Fe3Pt2PdNi6 (space group Pmm2), at 5 GPa; PBEsol; calculated bandgap 0.00 eV
MgRuCo2C (space group P4/mmm), +1.5% biaxial strain in the (001) plane; PBEsol+DMFT; largest long-lived d-shell local moment in the paramagnetic state 0.618 Bohr magnetons; maximum short-time (τ = 0) d-shell moment 1.506 Bohr magnetons; quasiparticle mass enhancement factor m*/m_b 2.093
vanadium (space group Im-3m), +0.75% uniaxial strain along [111]; r2SCAN; DOS near E_F (about ±0.2 eV) 1.698 states/eV per atom; mean carrier speed at the Fermi energy 4.097 10⁵ m/s; strain energy 0.136 meV per atom; applied uniaxial stress (σ > 0 for tension) 0.411 GPa
C4H4GaI3N2 (space group P-1), -3.6% biaxial strain in the (010) plane; HSE06+D3(BJ); calculated bandgap 3.21 eV
Pt3 Rh2 Zn3 (space group C222); PET-OMAD-S (machine-learned potential); formation energy per atom -0.30 eV/atom
ordered Ge0.125Si0.875 (space group R-3m), +0.8% biaxial strain in the (0001) plane; HSE06; calculated bandgap 0.00 eV
As1 La1 Pd1 (space group P-6m2); PET-MAD-S 1.6 (machine-learned potential); B_0 84 GPa
Cu2 Nb1 Ni2 Ti1 (space group P-3m1), on the lattice of TiNbNi2Zn2; v2-sregTM; calculated bandgap 0.00 eV
Hf1 In1 Rh1 Ru1 (space group P-43m), -1.5% biaxial strain in the (111) plane; PBEsol; V/N 15.9 A^3/atom
Co2 Mo4 Ni1 Ru1 (space group Pmm2); SevenNet-0 (machine-learned potential); formation energy per atom -0.03 eV/atom
Al1 Ni1 Pt1 (space group P3m1); r2SCAN; volumetric mass density 11.66 g/cm3; average nearest-neighbor distance ⟨d_NN⟩ 2.487 Å; lattice parameter a 2.761 Å; c 12.11 Å; avg. NN distance at the Al site (12 neighbors) 2.617 Å
ordered Hf0.6Zr0.4Se1.4Te0.6 (space group P3m1); SCAN+rVV10; V/N 26.9 A^3/atom